Computed values

crystal & system & functional & remark & reaction energy of the ligand uptake step [eV] \\
\hline
amorphous AlF3 & reaction AlBr* + F* + SiBr4(g) → AlBr2* + SiFBr3(g) at a top Al atom (originally bonded to 5 F), 1.39 nm² cell & r2SCAN+rVV10 & not checked against measurements; one site of one small amorphous model & -0.02 \\
surface-fluorinated α-Al$_{2}$O$_{3}$(0001), 15.3 F nm⁻² & reaction AlH2* + F* + H2(g) → AlH3* + HF(g) at a top Al atom (originally bonded to 3 O and 3 F), 1.37 nm² slab cell & RPBE//r2SCAN+rVV10 & not checked against measurements & 1.71 \\
bare amorphous HfO2 & reaction Hf* + CH3OH(g) → Hf(OCH3)* + H* (on O) at a top Hf atom (originally bonded to 5 O), 1.19 nm² cell & rev-vdW-DF2//r2SCAN+rVV10 & not checked against measurements; one patch of a glass that a learned potential made & -2.18 \\